Calculated properties

hexagonal CuNa₂Cs₃As₂ [P6₃/mmc, no. 194]
functional: r2SCAN + SOC
bandgap (r2SCAN, SOC included): 0.65 eV

rhombohedral InCuTeS [R3m, no. 160]
functional: HSE06
calculated Eg (with SOC): 0.00 eV

monoclinic C₂H₇Cl₂MnNO₂ [C2/c, no. 15]
functional: r2SCAN+U+rVV10
elastic constant C11: 51.1 GPa
elastic constant C12: 14.0 GPa
elastic constant C13: 15.5 GPa
elastic constant C22: 70.3 GPa
elastic constant C23: 15.9 GPa
elastic constant C33: 29.4 GPa

monoclinic MnSiS₄ [C2/m, no. 12]
functional: r2SCAN+rVV10
elastic constant C46: -27.2 GPa

orthorhombic GaZn₅Zr₆ [Immm, no. 71]
functional: r2SCAN
gallium 4p occupation number per atom: 2.7
barycentre of the filled part of the Ga 4p band referenced to the Fermi energy: -2.69 eV

triclinic HgTl₂Ge₂Cl₆ [P1̄, no. 2]
functional: r2SCAN+rVV10
E_form: -0.93 eV per atom

CsRbSnTe3 [P-1]
functional: r2SCAN + SOC
SOC-induced valence-band spin splitting: 0.00 meV
k-linear spin-splitting coefficient of the valence band: 0.00 eV Å
spin splitting of the conduction band: 0.00 meV
spin-splitting strength α in the conduction band: 0.00 eV Å

LaSn3S6 [P21/m]
functional: r2SCAN+rVV10
lanthanum 5d occupation number per atom: 1.8
lanthanum 4f occupation number per atom: 0.2
barycentre of the filled part of the La 4f band referenced to the Fermi energy: -2.50 eV
tin 5s occupation number per atom: 1.5
barycentre of the filled part of the Sn 5s band referenced to the Fermi energy: -7.07 eV
tin 5p occupation number per atom: 1.8